Computed values

With DFT (PBEsol), we obtain for the band of the Si-H stretch of SiH3 bonded to Si (the higher in wavenumber of 2 such; one mode per cell) at the reacting site after the step Si2H6(g) → Si2H5* + H* (at neighbouring atoms of two dimers in one row (bare Ge and bare Ge)) on (2×1) reconstruction of clean Ge(001) (computational cell 2.6 nm² in area) (remark: not checked against measurements; the product may have lower forms; rough, from few k-points) a per-cell infrared absorption intensity summed over x and y in the surface plane of 41 km/mol.
Calculations on the band of the O-H stretch of weakly hydrogen-bonded OH bonded to two Zr (one mode per cell) at the reacting site after the step O-H* + MoO2Cl2 → O-MoO2Cl* + HCl on hydroxylated m-ZrO<sub>2</sub>(-111) with 4.5 bridging OH/nm² (computational cell 1.3 nm² in area) with rev-vdW-DF2 (remark: not checked against measurements; the product may have lower forms) yield an infrared band strength per cell for out-of-plane polarisation of 17 km/mol.